DFT results

aluminum at the Σ5 (001) twist grain boundary in body-centered cubic molybdenum, one solute atom per 0.99 nm² by RPBE (remark: the same calculation in r2SCAN missed its lab check) -> ΔE_seg for the most stable segregation site, bulk Mo substitutional reference (negative = attractive) -0.24 eV